First-principles data

- ordered Cs0.5Rb0.5CaBi (P4mm), V_Ca^{0}, 24-atom supercell: r2SCAN+D4 total spin magnetic moment of the cell 2 Bohr magnetons, max. atomic spin moment ms 0.285 Bohr magnetons
- (100)-oriented GdFeO3-type VYO3 surface, 11.2 Å thick film: HSE06 ionization potential 4.83 eV
- NaTmS2O8 (P21/m), (010) surface, 10.3 Å film: PBEsol surface energy 0.32 J/m^2
- Zn3Sr2BaO6 (C2): PBEsol formation energy from the elements -2.12 eV per atom
- Rh2IrW (Amm2), Ir_W^{0} (site 2 of 2), 32-atom supercell: r²SCAN average DOS within approximately ±0.4 eV of the Fermi level 0.788 states/eV per atom
- (100)-oriented AuPt4 surface (I4/m), 9.4 Å thick film: PBEsol E_vac − EF 5.43 eV
- (100)-oriented Al4Pu surface (Imma), 6.6 Å thick film: PBEsol (remark: not the ground state) surface energy 1.34 J/m^2
- CuMg2 (Fddd), V_Mg^{0} (site 1 of 2), 36-atom cell, Cu-rich growth conditions: PET-MAD-S 1.6 (machine-learned potential) formation enthalpy 1.29 eV